Computed values

monoclinic P2SiSn (Cm) by HSE06+D3(BJ) (remark: doubtful: it includes the strain energy of another functional's geometry) -> energy of mixing from SiP and SnP in the R3m structure 31.22 meV/atom